DFT results

Task: estimate the r²SCAN+rVV10 result for Ca$_2$Y$_2$Bi$_3$ (R-3m, rhombohedral).
Answer: ΔE$_f$ -0.9 eV per atom